First-principles data

A neutral vacant Ir site (VIr) in Al1 Ir2 Sr1 Ta1 in I4̄m2, tetragonal (25-atom cell, chemical potentials of the pure elements) was studied in MS-B86bl (remark: doubtful: it includes the strain energy of another functional's geometry), where its E_f equals 3.04 eV.
Within DFT (PBEsol), Pd2NiAu in P4/mmm is found to have an a-axis length of 2.776 angstrom and a c-axis lattice parameter of 7.365 angstrom.
Within DFT-LDA, an Al-on-B substitution (AlB) in a sheet of Ag1 B1 Se2 (sublattice concentration 1/8) (remark: doubtful: it includes the strain energy of another functional's geometry) is found to have a substitution energy E_sub of -1.62 eV.
Within HSE06 hybrid DFT, a neutral B interstitial in Ti3Cu in Pm-3n (32-atom cell) is found to have a mean density of states in a window of roughly ±0.4 eV centred on EF of 0.662 states/eV per atom.
Al substituting for Fe in fcc Fe in Fm-3m (1 in 27) was studied in optB88-vdW, where its mean density of states in a window of roughly ±0.4 eV centred on EF equals 1.368 states/eV per atom, its spin polarization ratio near the Fermi energy equals -38.08 %, its net μ_spin per cell equals 65.41 μ_B and its maximum spin magnetic moment on a single atom equals 2.561 μ_B.
Pb substituting for Sr in Sr2CuO3 in Immm (1 in 10) was studied in r2SCAN meta-GGA, where its mean density of states in a window of roughly ±0.4 eV centred on EF equals 0.123 states/eV per atom.
Within r2SCAN meta-GGA, a neutral vacant Ba site (VBa) in Ba2 Bi4 Ca1 Pd3 in P4̄m2, tetragonal (supercell of 30 atoms) is found to have a mean density of states in a window of roughly ±0.4 eV centred on EF of 0.495 states/eV per atom.
A neutral Sc-on-Al antisite (site 2 of 2) in Sc2InAl3N6 in P-3m1 (48-atom cell, from the pure elements) was studied in DFT-LDA (remark: doubtful: it includes the strain energy of another functional's geometry), where its E_f equals -1.26 eV.